Computed values

## Si: silicon with 1 B and 2 O added, and 2 Si removed, in charge state −1, structure e8f84a
r2SCAN results
energy from the start: -0.32 eV

## MoS2: monolayer MoS2 with 1 C and 1 H added, and 3 S removed, structure 3bc8c1
PBEsol results
energy from the start: 0.27 eV